{"formula": "clean Mo(110) surface", "case": "reaction MoCl5 → MoCl5* (between the inhibitors) at a full inhibitor layer of butanal (bound by butanal → C4H7O* + ½ H2; 5.9 per nm²), supercell area 1.54 nm², p_gas = 10 Pa", "xc": "transition-state theory on optB88-vdW//r2SCAN+rVV10", "remark": "not checked against measurements; each molecule is taken to wait as the bound ion; from a constrained structure, not a true saddle; the inhibitors move aside, over an unknown barrier; the top may be a constrained point on the way into the layer; with estimated vibrations", "log10 of the backward rate constant (s⁻¹) at 400 °C": 4.4}
{"formula": "bare TiN(100) surface", "case": "reaction C4H9S* + H2 → BuSH + H* at a full inhibitor layer of butanethiol (bound by BuSH → C4H9S* + ½ H2; 5.6 per nm²), supercell area 1.78 nm², p_gas = 10 Pa", "xc": "transition-state theory on optB88-vdW//r2SCAN+rVV10", "remark": "r2SCAN+rVV10 missed its lab check on layers' densities and losses; a higher saddle may lie on the way; an unconfirmed saddle; with estimated vibrations", "log10 of the backward rate constant (s⁻¹) at 250 °C": 12.7, "log10 of the reaction probability at 250 °C": -11.4}
{"formula": "clean W(110) surface", "case": "reaction HfCp2Me2 → Hf(C5H5)2Me* + Me* (HfCp2Me2 = bis(cyclopentadienyl)dimethylhafnium), supercell area 1.13 nm², p_gas = 10 Pa", "xc": "transition-state theory on rev-vdW-DF2//r2SCAN+rVV10", "remark": "this method missed its lab check on sticking probabilities", "log10 of the backward rate constant (s⁻¹) at 250 °C": 4.4}
{"formula": "methylated a-SiO2 representing SiOCH, with surface densities of 2.8 nm⁻² for Si-CH3 and 1.4 nm⁻² for OH", "case": "reaction O-H* + Ta(NMe2)5 → O-Ta(NMe2)4* + HNMe2 (Ta(NMe2)5 = pentakis(dimethylamido)tantalum), supercell area 1.45 nm², p_gas = 10 Pa", "xc": "transition-state theory on ωB97M-V//r2SCAN+rVV10", "remark": "r2SCAN+rVV10 missed its lab check on sticking probabilities; one patch of a glass that a learned potential made; the slab may have a lower form", "log10 of the backward rate constant (s⁻¹) at 250 °C": 6.2, "log10 of the reaction probability at 250 °C": 0.0}
{"formula": "amorphous Al2O3 with 7.2 OH per nm²", "case": "reaction [C4H9O3P]H* + MoOCl4 → [C4H9O3P]MoOCl3* + HCl at a full inhibitor layer of butylphosphonic acid (bound by BuPO3H2 + OH* → PC4H10O3* + H2O; 5.4 per nm²), less one molecule per cell,, 1.11 nm² cell, gas at 10 Pa", "xc": "transition-state theory on optB88-vdW//r2SCAN+rVV10", "remark": "not checked against measurements; a chelated product may be lower; one patch of a glass that a learned potential made; the reference layer relaxed to a lower form; the slab has a lower form; with estimated vibrations", "log10 of the backward rate constant (s⁻¹) at 400 °C": 6.9}
{"formula": "bare a-HfO2", "case": "reaction HfCl4 → HfCl3* + Cl*, supercell area 1.19 nm², p_gas = 10 Pa", "xc": "transition-state theory on HSE06-D3(BJ)//r2SCAN+rVV10", "remark": "r2SCAN+rVV10 missed its lab check on sticking probabilities; an unconfirmed saddle; one patch of a glass that a learned potential made; other bonds change too; with estimated vibrations", "log10 of the backward rate constant (s⁻¹) at 250 °C": 9.6}
{"formula": "clean Ru(0001) surface", "case": "reaction CHO2* + H2O → HCOOH + OH* at a full inhibitor layer of HCOOH (bound by HCOOH → CHO2* + ½ H2; 7.6 per nm²), supercell area 1.57 nm², p_gas = 10 Pa", "xc": "transition-state theory on optB88-vdW//r2SCAN+rVV10", "remark": "r2SCAN+rVV10 missed its lab check on layers' densities and losses; other bonds change too", "log10 of the backward rate constant (s⁻¹) at 250 °C": 3.6, "Arrhenius desorption energy E_des of the gaseous product, T = 250 °C [eV]": 0.78, "decadic logarithm of the rate constant for release of the gaseous product from the surface in s⁻¹ at 250 °C": 12.1}
{"formula": "amorphous Si3N4 with surface densities of 4.3 NH2 and 4.3 NH per nm²", "case": "reaction [C2H3O2]* + Hf(MeCp)2Me2 → Me* + [C2H3O2]Hf(MeCp)2Me (Hf(MeCp)2Me2 = dimethylbis(methylcyclopentadienyl)hafnium) at a full inhibitor layer of acetic acid (bound by AcOH + NH2* → C2H3O2* + NH3; 4.3 per nm²), less one molecule per cell,, supercell area 1.16 nm², p_gas = 10 Pa", "xc": "transition-state theory on ωB97M-V//r2SCAN+rVV10", "remark": "not checked against measurements; from a constrained structure, not a true saddle; its edge-sharing tetrahedra may be unusually reactive; one patch of a glass that a learned potential made; the slab has a lower form; with estimated vibrations", "log10 of the backward rate constant (s⁻¹) at 250 °C": -9.4, "log10 of the reaction probability at 250 °C": -13.4}